Formula	Symmetry	System	Method	Remark	HSE06 energy separation between the deepest selenium vacancy level and the nearer band edge [eV]	EC − ED (HSE06) [eV]
RuTeSe	#198	Se monovacancy	the study of a defect in HSE06 (with r²SCAN's lattice and size correction)	-	0.58	0.75
PtSnSe	P213	Se vacancy	a hydrogen-like model (on r²SCAN's band mass)	a hydrogen-like estimate	0.09	0.02